Simulation summary

At the DFT (r2SCAN) level, rhombohedral Ba-Ni-Sn compound BaNi2Sn (space group R-3m) shows a shortest Ni–Sn bond length of 2.55 Å and a shortest Ba–Ni bond length of 3.09 Å.